DFT results

rev-vdW-DF2//r2SCAN+rVV10 gives structurally rearranged OH-functionalized amorphous InGaZnO<sub>4</sub> that has adsorbed 3.4 HF molecules per square nanometer (cell area 1.16 nm²) (remark: a rebuilt layer, which a real surface needn't reach; one patch of a glass that a learned potential made) a shift of the vacuum level from the unmodified surface (against the potential deep in the slab) of 0.56 eV.
PBEsol predicts that ZrO<sub>2</sub> in the polar orthorhombic Pca2₁ phase with Al on 12.5% of the cation sublattice, layered by filling adjacent cation planes ⊥ b in turn, and charge-compensating vacancies on 3.12% of O sites (zero stress, Zr<sub>28</sub>Al<sub>4</sub>O<sub>62</sub> supercell, single domain, axis 1 ∥ long axis, axis 3 ∥ P (fluorite reference)) (remark: not checked against measurements; the polar phase is strongly distorted) has an elastic constant C11 of 285 GPa, an elastic constant C22 of 378 GPa, an elastic constant C33 of 384 GPa, an elastic constant C23 of 127 GPa, an elastic constant C13 of 99 GPa and an elastic constant C12 of 112 GPa.
a collision-limit estimate on r2SCAN-D4//PBE0-D3(BJ) gives the gas-phase reaction InCl2(NHEt) → InCl2 + NHEt (remark: not checked against measurements) a log10 of an upper bound on the high-pressure rate constant in s⁻¹ (200 °C) of -6.7, a log10 of an upper bound on the high-pressure rate constant in s⁻¹ (300 °C) of -2.2 and a log10 of an upper bound on the high-pressure rate constant in s⁻¹ (400 °C) of 1.0.
CCSD(T)//ωB97X-D3(BJ) predicts that ZrI<sub>2</sub>⁺ formation from gas-phase ZrI<sub>3</sub> (e⁻ + ZrI<sub>3</sub> → ZrI<sub>2</sub>⁺ + I + 2e⁻) (remark: not checked against measurements; includes a large, rough spin-orbit shift) has a thermochemical threshold energy at 0 K of 10.72 eV.